Calculated properties

beta-InSe (space group P63/mmc) was studied in rev-vdW-DF2, where its lowest optical phonon at the zone centre (negative if imaginary) equals 10.81 cm⁻¹.
tetragonal RuPd4Zn5 (space group P4/mmm, No. 123) was studied in PET-MAD-S 1.6 (machine-learned potential), where its lowest optical phonon at the zone centre (negative if imaginary) equals 60.85 cm⁻¹.
Within PBEsol, cubic MnRuRhGe (space group F-43m, No. 216) is found to have a lowest optical phonon at the zone centre (negative if imaginary) of 192.0 cm⁻¹.
BiTeS (space group C2/m) was studied in PET-OMAD-S (machine-learned potential), where its lowest optical phonon at the zone centre (negative if imaginary) equals 35.58 cm⁻¹.
triclinic In2GeS5 (space group P1, No. 1) was studied in PET-MAD-S 1.6 (machine-learned potential), where its lowest optical phonon at the zone centre (negative if imaginary) equals 43.33 cm⁻¹.
Within PET-MAD-S 1.6 (machine-learned potential), trigonal AuCuIn2Bi4 (space group P3m1, No. 156) is found to have a lowest optical phonon at the zone centre (negative if imaginary) of 34.42 cm⁻¹.
rhombohedral Rh4CuAl3 (space group R-3m, No. 166) was studied in PET-MAD-S 1.6 (machine-learned potential), where its lowest optical phonon at the zone centre (negative if imaginary) equals 127.5 cm⁻¹.
Within SevenNet-l3i5 (machine-learned potential), rhombohedral ordered MgGa0.5Al1.5O4 (space group R3m, No. 160) is found to have a lowest optical phonon at the zone centre (negative if imaginary) of 203.9 cm⁻¹.
Pu2Pt2In (space group P4/mbm) was studied in PBEsol (remark: not the ground state), where its lowest optical phonon at the zone centre (negative if imaginary) equals 53.90 cm⁻¹.
Within HSE06, orthorhombic LuZr4In (space group Cmmm, No. 65) is found to have a lowest optical phonon at the zone centre (negative if imaginary) of 76.85 cm⁻¹.
Within PBEsol, tetragonal Ti2InSi (space group P4/mmm, No. 123) is found to have a lowest optical phonon at the zone centre (negative if imaginary) of 113.9 cm⁻¹.
orthorhombic Sr4Ni3Sb (space group Pmm2, No. 25) was studied in PBEsol, where its lowest optical phonon at the zone centre (negative if imaginary) equals 37.52 cm⁻¹.